| Formula | System | Method | Remark | Result |
|---|---|---|---|---|
| amorphous indium-gallium oxide (1:1 In:Ga) | O atom (bonded to 1 In and 2 Ga; to 1 In and 3 Ga without the defect; 2.58 Å from the defect) at an O vacancy holding two H (charge +2; as one H on metal and a hydroxyl; the missing O was bonded to 1 In and 2 Ga; nearest metals Ga at 1.8 Å, Ga at 1.9 Å, In at 2.4 Å, Ga at 3.4 Å and In at 3.8 Å) | LAK on r2SCAN geometries | such values missed their lab check; a learned potential made the glass | quadrupole coupling C_Q of ¹⁷O 3.66 MHz |
| amorphous Ga-Zn oxide (Ga:Zn = 1:1) | O atom (bonded to 2 Ga and 1 Zn; 3.25 Å from the defect) at interstitial H (charge -1; as a hydroxyl; nearest metals Zn at 2.5 Å, Ga at 2.6 Å, Zn at 2.6 Å, Zn at 2.6 Å and Zn at 2.6 Å) | HSE06 on r2SCAN geometries | such values missed their lab check; a learned potential made the glass; it may ionize in a larger cell; metals trap two of the electrons, and in HSE06 such forms are almost never as stable as charge +1; includes a lasting rearrangement of the glass | quadrupole coupling C_Q of ¹⁷O 4.80 MHz |
| amorphous InGaZnO4 with a low mass density of 5.53 g cm⁻³ | O atom (bonded to 1 In, 2 Ga and 1 Zn at 1.90 to 2.31 Å), melt-quench model no. 2, without defects | r2SCAN with semicore states | such values missed their lab check; a learned potential made the glass | quadrupole coupling C_Q of ¹⁷O 2.72 MHz |
| amorphous indium-zinc oxide (5:1 In:Zn) | O atom (bonded to 2 In and 1 Zn; 2.61 Å from the defect) at interstitial H (charge -1; as H on metal; nearest metals In at 1.9 Å, In at 1.9 Å, Zn at 2.8 Å, Zn at 2.9 Å and In at 3.1 Å) | r2SCAN | such values missed their lab check; a learned potential made the glass; usually not the lowest form at this charge; includes a lasting rearrangement of the glass | quadrupole coupling C_Q of ¹⁷O 5.38 MHz; field-gradient asymmetry η 0.40 |